Simulation summary

According to r2SCAN, the arsenic-zinc pair (AsGa–ZnGa) in zincblende GaAs (space group F-43m, No. 216) (charge +1, atom: Ga with 4 As at 2.44 to 2.50 Å, 4.1 Å from the defect) has a ground-state partial charge on gallium from Bader analysis of 0.66 e and a change in Ga Bader charge relative to the perfect crystal of -0.01 e.
According to r2SCAN, the fluorine-sulfur pair (FN–SN) in hexagonal GaN (net charge +1 e) has a net atomic charge from Bader analysis for one Ga atom 1.9 Å from the center of the defect of 1.03 e, an average Bader charge of 2 Ga atoms 2.6 Å from the defect center (lower-valued of 2 types at that distance) of 1.56 e, an average Bader charge of 2 Ga atoms 2.6 Å from the defect center (higher-valued of 2 types at that distance) of 1.67 e, a net atomic charge from Bader analysis for one N atom 2.6 Å from the center of the defect of -1.60 e, a net atomic charge from Bader analysis for one N atom 2.7 Å from the center of the defect of -1.61 e and a net atomic charge from Bader analysis for one Ga atom 3.1 Å from the center of the defect of 1.63 e.
At the r2SCAN level, a scandium-on-gallium substitution (ScGa) in CuAu-type In0.5Ga0.5As (In and Ga in alternate (001) planes (the real alloy is mostly random), charge 0, atom: Ga with 4 As at 2.45 to 2.48 Å, 4.2 Å from the defect) shows a ground-state partial charge on gallium from Bader analysis of 0.69 e and a change in Ga Bader charge relative to the perfect crystal of 0.01 e.